Simulation summary

| Compound | Case | Method | Remark | Length of the defect's H-Al bond [Å] | Average Si–O bond length over 2 bonds to the defect Si [Å] |
|---|---|---|---|---|---|
| rhombohedral perovskite LaAlO3 | H interstitial next to a Si-for-Al substitution, defect charge 0, C1 point symmetry | RPBE at r²SCAN's lattice | may depend on the cell's size and k-points | 1.843 | 1.772 |